formula & symmetry & theory & remark & heat of formation [eV per atom] \\
\hline
BaSr5Zr6O18 & P-6m2 & r²SCAN & - & -3.5 \\
orthorhombic TaMo & Cmme, #67 & AM05 & - & -0.1 \\
monoclinic HfZrPtTe$_{4}$S$_{2}$ & Cm, #8 & vdW-DF-cx & doubtful: it includes the strain energy of another functional's geometry & -0.7 \\
Co2NiIn2 & R3m & AM05 & doubtful: it includes the strain energy of another functional's geometry & 0.2 \\
tetragonal Ti$_{4}$MoCo$_{5}$ & P4/mmm, #123 & r²SCAN & doubtful: it includes the strain energy of another functional's geometry & -0.2 \\
tetragonal YCu$_{5}$Te & P4/mmm, #123 & PBEsol & - & 0.1 \\
monoclinic MgIn$_{2}$O$_{4}$ (magnesium indate) & P2$_{1}$/m, #11 & PBEsol+D3(BJ) & - & -2.0 \\
ScTlTe3 & Cmc21 & r2SCAN+D3(BJ) & - & -0.8 \\
orthorhombic ordered Mg$_{0.5}$Zn$_{0.5}$S & Pna2$_{1}$, #33 & r²SCAN & - & -1.3 \\
hexagonal Cd$_{3}$S$_{2}$Se & P6$_{3}$mc, #186 & r²SCAN & - & -0.8 \\
tetragonal Nb$_{3}$NiMo$_{4}$ & P4/mmm, #123 & HSE06 & - & 0.0 \\
TiPtPdZn & I-4m2 & r2SCAN-L & doubtful: it includes the strain energy of another functional's geometry & -0.7 \\